Task: estimate the DFT-r2SCAN result for a (101̄0)-oriented surface of hexagonal MoC (P6̄m2, hexagonal) (WC-type, 17.7 Å thick slab, relaxed (1×1) surface cell, cleaved between atomic layers 1.68 Å apart, one face C-terminated and the other Mo-terminated).
Answer: work function (on the side cut with C outermost) 5.36 eV and work function (on the side cut with Mo outermost) 4.70 eV

Q: What does RPBE on rescaled PBEsol geometries give for a (775)-oriented surface of cubic Co (Fm3̄m, cubic) (miscut from (111), without reconstruction) (remark: not checked against measurements)?
A: The work function is 4.59 eV.
In experiments on Co (fcc, Fm-3m), the work function is 5 eV.

Q: What does DFT-r2SCAN give for a (100)-oriented surface of tetragonal Ti₂N (P4₂/mnm, tetragonal) (anti-rutile-type structure, 19.7 Å slab, with a stepped cut in a cell of 3.02 × 9.87 Å) (remark: r2SCAN probably overstates the clean faces' magnetism)?
A: The work function (the lower of its 2 distinct values) is 3.70 eV and the work function (the higher of its 2 distinct values) is 3.96 eV.

Q: What does DFT-r2SCAN give for a (101)-oriented surface of tetragonal RuO₂ (P4₂/mnm, tetragonal) (rutile form, slab 15.3 Å thick, relaxed with (1×1) periodicity, cleavage between atomic layers separated by 0.99 Å, top and bottom terminated by O)?
A: The work function is 5.31 eV.
Experiment gives RuO2 (P42/mnm) a work function of 4.9 eV.

Task: estimate the DFT-r2SCAN result for cleavage fracture on a (101̄0) plane decorated with B_N substitutional defects in hexagonal TaN (P6̄m2, hexagonal) (WC-type structure, 2.95 B per nm² or 1 per 4 primitive cells of the plane, neutral cell, cut between atomic planes 1.70 Å apart, with N outermost on one side and Ta on the other, with B on the relaxed surface after cleaving) (remark: r2SCAN probably overstates the clean faces' magnetism; the clean faces are a reconstruction, which may need heat to form).
Answer: work function (of the face with B, on the side cut with Ta outermost) 4.38 eV

Task: estimate the DFT-r2SCAN result for the (011) surface of TiSi2 (Cmcm) (C49 structure, axes a < c < b, 15.5 Å slab, relaxed in the 1×1 cell, a corrugated cut whose sides interlock by 0.40 Å, with Si outermost on both sides).
Answer: work function 4.63 eV
In experiments on TiSi2 (Fddd), the work function is 4 eV.

Task: estimate the DFT-r2SCAN result for cleavage fracture on a (100) plane decorated with As_Cu substitutional defects in cubic Cu (Fm3̄m, cubic) (arsenic sheet concentration 3.92/nm², equivalent to 1 in every 4 primitive planar cells, neutral supercell, split at an interlayer distance of 1.79 Å and then relaxed, As on the exposed face).
Answer: work function (of the face with As) 4.46 eV

Q: What does DFT-r2SCAN give for cleavage through a sheet of Ta on Ir sites in the (111) plane of Ir (Fm-3m) (3.91 Ta per nm² or 1 per 4 primitive cells of the plane, neutral cell, cut between atomic planes 2.22 Å apart, with Ta on the relaxed surface after cleaving)?
A: The work function (of the face with Ta) is 5.32 eV.

Q: What does DFT-r2SCAN give for cleavage fracture on a (111) plane decorated with Nb_Co substitutional defects in cubic CoSi₂ (Fm3̄m, cubic) (fluorite prototype, 2.05 Nb/nm² or 1 per 4 primitive cells in the plane, uncharged cell, cleavage between planes with d = 1.53 Å, Si outermost on both fracture surfaces, Nb on the surface once the cleaved slab is relaxed)?
A: The work function (of the face with Nb) is 4.78 eV.